Computed values

We ran GGA-PBEsol on neutral As on the In site (AsIn) in rhombohedral AsBiInSb (No. 160) (28-atom supercell, elemental reference states) (remark: doubtful) and found that its formation energy is -0.15 eV.
We ran LAK on a neutral H interstitial defect (H_i) in face-centered cubic elemental magnesium (36-atom supercell, elemental reference states) (remark: doubtful: it includes the strain energy of another functional's geometry) and found that its formation energy is 0.14 eV.
We ran GGA-PBEsol on a (10-10)-oriented slab of manganese monoantimonide (roughly 10 angstroms thick) and found that its WF is 4.58 eV.
When a neutral Au vacancy (VAu) in hexagonal AuSnY (No. 186) (36-atom host supercell) is calculated with r²SCAN, the mean outward displacement of first-shell atoms from the defect site is -0.095 Å and the maximum host-atom displacement is 0.137 Å.
As measured, NbC (Fm-3m) has a mean surface energy of 2.35 J/m². We ran PET-MAD-S 1.6 (machine-learned potential) on the (10-10) surface plane of hexagonal columbium carbide (No. 194) (21.6 Å thick) and found that its specific surface energy is 2.80 J/m².
In experiments on RbH (Fm-3m), the formation enthalpy is -0.271 eV/atom (single crystal, 298 K). We ran r²SCAN on rock-salt rubidium hydride (No. 225) (remark: doubtful: it includes the strain energy of another functional's geometry) and found that its E_f is -0.26 eV atom⁻¹.
We ran rev-vdW-DF2 on a 2D form of orthorhombic ordered W0.5Mo0.5O3 (No. 31) (2 monolayers) and found that its energy of cleavage is 0.28 J/m².
We ran PW91 on a substitutional S impurity at the N site (SN) (site 2 of 2) in tetragonal CN3Ti4 (No. 123) (substitution level 1/12) (remark: doubtful: it includes the strain energy of another functional's geometry) and found that its substitutional energy is 2.44 eV.
We ran PET-MAD-S 1.6 (machine-learned potential) on monoclinic Al3Cu4Ru3 (No. 6) and found that its E_f is -0.20 eV atom⁻¹.
We ran MACE-MPA-0+D3(BJ) (machine-learned potential) on CdInAlO4 (R3m) and found that its E_f is -2.09 eV atom⁻¹.
When a substitutional vanadium impurity at the Ti site in tetragonal BaO6PbTi2 (No. 107) (substitution level 1/6) is calculated with GGA-PBEsol, the a-axis length is 5.548 Å, the unit cell dimension c is 8.190 Å, the average nearest-neighbor distance at the 5-coordinate dopant site is 1.903 Å and the ΔV/V (per-atom volumes) is -0.665 %.
When the (101) surface of Zr2Rh (I4/mcm) (8.4 Å film) is calculated with r²SCAN, the WF is 3.68 eV.